Simulation summary

V₄O₇F₅ in P1, #1 by r²SCAN+U → electron density-of-states effective mass 5.8 m0, NC (300 K) 3.5e+20 per cm³, energy offset of the next same-spin conduction band 0.12 eV, hole effective mass 38 m0, hole density-of-states effective mass 20 m0, VB effective density of states at room temperature 2.2e+21 per cm³
Cu₂CdSiTe₂S₂ in Fmm2, #42 by r2SCAN meta-GGA → electron density-of-states effective mass 0.26 m0, NC (300 K) 3.3e+18 per cm³, spacing of the two lowest CBs 1.24 eV, hole effective mass 0.67 m0, hole density-of-states effective mass 1.5 m0, VB effective density of states at room temperature 4.4e+19 per cm³
ZnFeF₄ in Cmmm, #65 by r²SCAN+U → electron density-of-states effective mass 0.49 m0, NC (300 K) 8.6e+18 per cm³, energy offset of the next same-spin conduction band 1.36 eV, hole effective mass 23 m0, hole density-of-states effective mass 22 m0, VB effective density of states at room temperature 2.6e+21 per cm³
Mg₃Fe₃(PO₄)₄ in P1, #1 by r²SCAN+U → electron density-of-states effective mass 6.4 m0, NC (300 K) 4e+20 per cm³, energy offset of the next same-spin conduction band 0.01 eV, spin splitting between the conduction band edges 0.01 eV, hole density-of-states effective mass 18 m0, VB effective density of states at room temperature 1.9e+21 per cm³
Ra₃Y₄O₉ in R32, #155 by r2SCAN meta-GGA → electron density-of-states effective mass 0.44 m0, NC (300 K) 7.2e+18 per cm³, spacing of the two lowest CBs 1.25 eV, hole effective mass 4.3 m0, hole density-of-states effective mass 4.3 m0, VB effective density of states at room temperature 2.2e+20 per cm³
BaNdGaO₄ in P2₁2₁2₁, #19 by r2SCAN meta-GGA → electron density-of-states effective mass 1.3 m0, NC (300 K) 3.5e+19 per cm³, spacing of the two lowest CBs 0.00 eV, hole effective mass 3.8 m0, hole density-of-states effective mass 6.2 m0, VB effective density of states at room temperature 3.9e+20 per cm³
Na₂Ca₃PaS₆ in C2/m, #12 by r2SCAN meta-GGA → electron density-of-states effective mass 0.97 m0, NC (300 K) 2.4e+19 per cm³, energy offset of the next same-spin conduction band 0.14 eV, spin splitting between the conduction band edges 0.15 eV, hole density-of-states effective mass 15 m0, VB effective density of states at room temperature 1.4e+21 per cm³
ZnFe(CO₃)₂ in P1̄, #2 by r²SCAN+U → electron density-of-states effective mass 4.8 m0, NC (300 K) 2.6e+20 per cm³, energy offset of the next same-spin conduction band 0.14 eV, hole effective mass 43 m0, hole density-of-states effective mass 19 m0, VB effective density of states at room temperature 2.1e+21 per cm³